First-principles data

- β-cristobalite silicon dioxide (No. 122), (110) face, film 7.1 angstroms in thickness: PBE0@PBE theoretical E_g 6.37 eV; vs observed: bulk SiO2 (phase not stated): band gap 9.0 eV (indirect)